First-principles data

formula, experimental value, functional, remark, lattice constant c [Å]
hexagonal Laves phase YbOs2, "a = 5.268, c = 8.69 Å (MgZn2 type (C14))", DFT (r2SCAN), doubtful, 8.691